We ran HSE06 ΔSCF on r2SCAN geometries on an O atom (neighbours Ga at 1.84 Å (which has 4 O), Zn at 1.91 Å (4 O), Zn at 2.01 Å (3 O); 3.02 Å from the defect) at interstitial H (charge -1; as H on metal; nearest metals Zn at 1.7 Å, Zn at 1.8 Å, Ga at 3.3 Å, In at 3.5 Å and In at 3.6 Å) in amorphous InGaZnO4 of low density (5.24 g/cm³) (remark: not checked against measurements; a learned potential made the glass; usually not the lowest form at this charge; includes a lasting rearrangement of the glass; without the cell's charged background, about 0.2 eV higher per unit of positive charge) and found that its O 1s chemical shift in binding energy, referenced to the average of all O sites in the defect-free film is 0.21 eV.